Calculated properties

According to PBEsol, CrMoAs2 (Pmc21) (at p = 12 GPa) has a density of states within about 0.2 eV of the Fermi energy of 0.763 states/eV per atom.

At the PBEsol level, Nb2Fe7 (C2/m) (with the lattice vectors of Hf2Fe7) shows a density of states within about 0.2 eV of the Fermi energy of 1.153 states/eV per atom, a spin polarization near the Fermi level of -30.68 % and a maximum spin magnetic moment on a single atom of 2.116 μB.

At the r2SCAN level, Mn3FePdNi3 (P4mm) shows a density of states within about 0.2 eV of the Fermi energy of 0.450 states/eV per atom, a spin polarization near the Fermi level of -37.96 % and a maximum spin magnetic moment on a single atom of 4.001 μB.

According to vdW-DF-C09, CuPbS3 (P21/m) (with the lattice vectors of CuGeS3) (remark: doubtful: a control may not isolate what it is meant to, or may not be quite as described) has a density of states within about 0.2 eV of the Fermi energy of 0.333 states/eV per atom.

According to rev-vdW-DF2, TaW2S2Se4 (P3m1) has a density of states within about 0.2 eV of the Fermi energy of 0.329 states/eV per atom.

At the PBEsol level, TiMoGe2Si2 (F222) shows a density of states within about 0.2 eV of the Fermi energy of 0.419 states/eV per atom, a Voigt–Reuss–Hill shear modulus of 110.3 GPa, a VRH Young's modulus of 270.2 GPa, a Poisson's ratio νH in the Hill approximation of 0.225, a polycrystalline longitudinal sound velocity of 6.826 km/s and a polycrystalline transverse sound velocity of 4.065 km/s.

At the r2SCAN level, W3Ru2 (R-3m) shows a density of states within about 0.2 eV of the Fermi energy of 0.666 states/eV per atom.

At the r2SCAN level, Ni5CuGa4 (P4/mmm) shows a density of states within about 0.2 eV of the Fermi energy of 0.451 states/eV per atom.

At the SCAN level, In2GaPBi2 (I-4m2) (+3.6% shear, axes [001] and [110]) shows a density of states within about 0.2 eV of the Fermi energy of 0.081 states/eV per atom.

According to LDA, Ca4CdSn2 (R-3m) has a density of states within about 0.2 eV of the Fermi energy of 0.184 states/eV per atom.

According to LDA, GdHgGa (P63/mmc) has a density of states within about 0.2 eV of the Fermi energy of 0.751 states/eV per atom, a spin polarization near the Fermi level of -25.85 % and a maximum spin magnetic moment on a single atom of 6.975 μB.

At the r2SCAN+rVV10 level, SrTl2As2 (R-3m) shows a density of states within about 0.2 eV of the Fermi energy of 0.051 states/eV per atom.

According to AM05+SOC, Rh5GaAs (P4/mmm) (with the lattice vectors of Pt5GaAs) has a density of states within about 0.2 eV of the Fermi energy of 1.253 states/eV per atom.

According to PBEsol, V3C2 (Cmcm) has a density of states within about 0.2 eV of the Fermi energy of 0.482 states/eV per atom, a Voigt–Reuss–Hill shear modulus of 179.4 GPa, a VRH Young's modulus of 447.5 GPa, a Poisson's ratio νH in the Hill approximation of 0.247, a polycrystalline longitudinal sound velocity of 9.305 km/s and a polycrystalline transverse sound velocity of 5.390 km/s.

At the r2SCAN+D3(BJ)-ATM level, ScAuIn5 (P4/mmm) (-3% strain applied along the [001] axis) shows a density of states within about 0.2 eV of the Fermi energy of 0.419 states/eV per atom, an E_strain of 4.813 meV atom⁻¹ and a uniaxial normal stress (compression negative) of -2.358 GPa.

At the PBEsol level, Zr2Zn3Al3 (Pmmm) (+1.5% biaxial strain in the (100) plane) shows a density of states within about 0.2 eV of the Fermi energy of 0.301 states/eV per atom, an E_strain of 4.816 meV atom⁻¹ and a half-trace of the in-plane stress tensor (compression negative) of 3.196 GPa.